First-principles data

Calculations on the Ru-Cu-Al compound RuCuAl4 [P4/mcc, tetragonal] with PET-MAD-S 1.6 (machine-learned potential) (remark: doubtful) yield a lowest optical phonon at the zone centre (negative if imaginary) of 61.62 cm⁻¹.
With r2SCAN, we obtain for ε-FeSi [P213] (+1% biaxial strain in the (001) plane) a lowest optical phonon at the zone centre (negative if imaginary) of 225.2 cm⁻¹, a mean lattice thermal conductivity at 300 K of 24.82 W/(m K) and a mean lattice thermal conductivity at 300 K with a single isotope of each element of 25.48 W/(m K). Experimentally, unstrained FeSi (P213) has a thermal conductivity of 10.13 W/(m K) (293 K).